Calculated properties

Compound & Symmetry & Theory & Remark & Formation energy [eV per atom] \\
\hline
cubic TiHfSrBaO6 & F-43m, No. 216 & RPBE & - & -3.01 \\
PbHfO3 & I4/mcm & DFT-r2SCAN & - & -2.85 \\
trigonal TaMo3S6Se2 & P3m1, No. 156 & DFT (LDA) & doubtful: it includes the strain energy of another functional's geometry & -1.02 \\
orthorhombic PbCdH3F3 & Pmmm, No. 47 & SevenNet-l3i5 (machine-learned potential) & - & -0.69 \\
rhombohedral TiSiC2 & R3m, No. 160 & DFT-PBEsol & - & -0.09 \\
hexagonal CoRh & P-6m2, No. 187 & DFT-PBEsol & doubtful: it includes the strain energy of another functional's geometry & 0.08 \\
monoclinic PtSnS2Se2 & Pm, No. 6 & r²SCAN+D3(BJ) & - & -0.51 \\
hexagonal Y3AgS3TeSe & P-6, No. 174 & PET-OMAD-S (machine-learned potential) & - & -1.17 \\
YSc4N5 & C2/m & rev-vdW-DF2 & doubtful: it includes the strain energy of another functional's geometry & -2.06 \\
Co3NiSi8 & C2/m & PET-OMat-S (machine-learned potential) & - & -0.44 \\
orthorhombic MnTiO4 & Cmmm, No. 65 & DFT-PBE & - & -2.42 \\
cubic InAl3P4 & P-43m, No. 215 & DFT-PBEsol & - & -0.47 \\
rhombohedral SnGe5N8 & R-3m, No. 166 & SevenNet-l3i5 (machine-learned potential) & - & 0.09 \\
trigonal PbSi5Ge6 & P3m1, No. 156 & MACE-MPA-0 (machine-learned potential) & - & 0.10 \\
Th3Au4 & R-3 & SevenNet-0 (machine-learned potential) & - & -0.70 \\
hexagonal HfSiC2 & P63mc, No. 186 & DFT-PBE & - & -0.03 \\